single Zr adatom on C49 ZrSi2(001) with mixed Si/Zr termination, ideal cut
functional: PBEsol + transition-state theory with r2SCAN vibrations
remark: the same calculation in r2SCAN missed its lab check on pure metals' adatoms; its lowest form is Zr on Si's site plus Si adatom; a lower path may exist; uses lower magnetic states in which it wasn't relaxed; this ideal face wouldn't be stable in equilibrium
log10 of the defect's own diffusion coefficient in cm²/s at 300 °C (along [100]): -13.5
log10 of the surface mass-transport diffusivity δD in cm³/s at 100 °C (along [100], stoichiometric crystal): -52.8
log10 of the surface mass-transport diffusivity δD in cm³/s at 300 °C (along [100], stoichiometric crystal): -37.8
log10 of the surface mass-transport diffusivity δD in cm³/s at 400 °C (along [100], stoichiometric crystal): -33.6

Al4Ca in I4/mmm, tetragonal
functional: r2SCAN + Boltzmann transport
remark: this method missed its lab check
phonon-limited resistivity at 295 K (along a): 18.1 μΩ cm
phonon-limited resistivity at 295 K (along c): 45.8 μΩ cm
phonon-limited resistivity at 295 K (averaged over directions): 22.7 μΩ cm

ZnInGaO4 in R3m, Ce on Zn's site, in the growth that favours it most, with chemical potentials relative to the elements of -5.03 eV for Ce and -0.21 eV for Zn
functional: r2SCAN with HSE06 band edges
remark: not checked against measurements
formation energy with Fermi level at valence band top (charge +2): -3.64 eV

bixbyite In2O3 in Ia-3, cubic, interstitial fluorine atom neighboring a germanium substitutional on indium, charge +1, spin 1/2, on the In site with 6 O at a mean 2.18 Å, about C1 symmetry, nucleus: In with 1 F at 2.14 Å and 6 O at 2.14 to 2.29 Å, 2.29 Å from the atom with the most spin
functional: r2SCAN on HSE06 geometries
remark: a lower, rearranged state exists
quadrupole coupling eQVzz/h of ¹¹⁵In: -107 MHz
net spin on the atom (in its Voronoi cell): -0.003 electrons

amorphous Ta2O5 with 4.7 OH per nm², carrying the product of O-H* + Ru(dmbd)(CO)3 → O-Ru(CO)3(dmbd·H)*, H2 adsorbed, 1.27 nm² cell
functional: ωB97M-V//r2SCAN+rVV10
remark: not checked against measurements; one patch of a glass that a learned potential made; the precursor's own reaction is doubtful; the slab has a lower form
molecular adsorption energy (negative if bound): -0.14 eV

nitrogen ingress at the (111) face of aluminum, 2.0 N atoms/nm², from its most stable site on the surface to that up to 2.15 Å deep
functional: rev-vdW-DF2 + harmonic transition-state theory
remark: a lower route may have been missed
log10 of the rate constant in s⁻¹ (200 °C): 1.5
log10 of the rate constant in s⁻¹ (300 °C): 3.5
log10 of the rate constant in s⁻¹ (400 °C): 4.9

gaseous CH2CHCCH
functional: PBE0-D3(BJ)
shortest C-H distance: 1.060 Å
longest C-H distance: 1.09 Å
shortest C-C distance: 1.200 Å
longest C-C distance: 1.42 Å

clean C54-TiSi2(001), reaction Ru(tmm)(CO)3 → Ru(tmm)(CO)2* + CO* (Ru(tmm)(CO)3 = tricarbonyl(trimethylenemethane)ruthenium) at a full inhibitor layer of 3-hexyne (bound by hexyne → C6H9* + H*; 2.6 per nm²), 1.57 nm² cell
functional: r2SCAN+rVV10
remark: an unconfirmed saddle; the slab has a lower form
reacting Ru-C distance at the transition state: 2.02 Å
reacting C-Ti distance at the transition state: 2.58 Å

SiCl4 adsorbed on TiN(111), with a full layer of O in the places of the next N, coverage 1.08 per nm², intact
functional: r2SCAN+rVV10
remark: an idealized termination
shortest nonbonded distance from adsorbate Cl to surface Ti: 3.85 Å
largest change in Si-Cl bond length on adsorption: 0.001 Å

gas-phase electron-impact dissociative ionization e + HfF3(OH) → HfF3⁺ + OH + 2e
functional: PBE0-D3(BJ)//ωB97X-D3(BJ)
remark: not checked against measurements
thermochemical threshold energy at 0 K: 13.67 eV

formation of HF* and Al* from AlF* and H* on the Al-terminated Al3Ti (110) facet
functional: r2SCAN+rVV10//rev-vdW-DF2
remark: this method puts whole depositions too far uphill
reaction energy (each species adsorbed separately): 1.86 eV

Si0.5Ge0.5(100) (2×1) reconstruction with one F on each atom of the dimers, etch step (*Si)2(*SiF)GeF + HF(g) → (*Si)2GeF2 + *SiHF (HF breaking the Ge-Si dimer bond), at a site where one Ge atom starts bonded to F at 1.74, Si at 2.40, Si at 2.41, Si at 2.46 Å, 1.22 nm² cell
functional: transition-state theory on r2SCAN+rVV10
remark: this method missed its lab check on barriers; one random arrangement of the alloy
log10 of the rate of crossing the barrier in s⁻¹ (from the gas at 1 Torr, per free site, 25 °C): -15.4
log10 of the rate of crossing the barrier in s⁻¹ (from the gas at 1 Torr, per free site, 250 °C): -7.4
log10 of the rate of crossing the barrier in s⁻¹ (from the gas at 1 Torr, per free site, 600 °C): -3.1
log10 of the rate constant of crossing the barrier in s⁻¹ (from the adsorbed state, 25 °C): -12.4
log10 of the rate constant of crossing the barrier in s⁻¹ (from the adsorbed state, 250 °C): -1.5
log10 of the rate constant of crossing the barrier in s⁻¹ (from the adsorbed state, 600 °C): 4.3